Calculated properties

crystal  case  functional  remark  result
missing O atom with Cl added, near the boundary of amorphous Al₂O₃ on amorphous InGaZnO₄  in the amorphous InGaZnO₄, 6.4 Å away from interface 1  hybrid DFT (HSE06)  one site in one model; the defect moves or rebonds away from this site; a lower structure may be missing; includes a wider rearrangement of the stack; not checked against measurements  passivation reaction energy referenced to Cl₂ molecules, with the Fermi level at mid-gap of amorphous InGaZnO₄ (negative = exothermic) 0.43 eV; energy change on passivation from HCl, evolving 1/2 H₂, with the Fermi level at midgap of amorphous InGaZnO₄ (exothermic < 0) 1.41 eV
Si dangling bond (backed by two O and one Ge) with added Cl near the interface of SiO2 on Ge(001)  in the amorphous SiO₂, 1.1 Å away from interface 2  hybrid DFT (HSE06)  one site in one model; the site was built around H, so may be tight; a lower structure may be missing; not checked against measurements  reaction energy ΔE for passivation with a reservoir of Cl₂ molecules (Fermi level in the middle of the germanium band gap, negative when exothermic) -2.08 eV; ΔE_pass (from HCl, 1/2 H₂ released, E_F at Ge midgap, negative if exothermic) -1.10 eV
O vacancy with 2 added Cl atoms near the amorphous SiO₂/amorphous InGaZnO₄ interface  in the amorphous InGaZnO₄, 0.8 Å away from interface 1  DFT (r2SCAN)  one site in one model; a lower structure may be missing; includes a wider rearrangement of the stack; not checked against measurements  passivation reaction energy referenced to Cl₂ molecules, with the Fermi level at mid-gap of amorphous InGaZnO₄ (negative = exothermic) -0.76 eV; passivation energy, 2 HCl in and H₂ out, exothermic < 0, Fermi level at amorphous InGaZnO₄ mid-gap 1.18 eV
an O vacancy with added Cl near the interface of amorphous Al2O3 on bixbyite In2O3(001)  1.9 Å into the amorphous Al2O3 from interface 1  hybrid DFT (HSE06)  one site in one model; includes a wider rearrangement of the stack; a lower structure may be missing; not checked against measurements  energy change on passivation, with atoms drawn from or returned to molecular Cl₂ and the Fermi energy at the bandgap center of bixbyite-phase In₂O₃ (negative if energy is released) 0.86 eV; passivation reaction energy (negative if exothermic) from HCl, releasing 1/2 H2 (Fermi level at mid-gap of bixbyite In2O3) 1.84 eV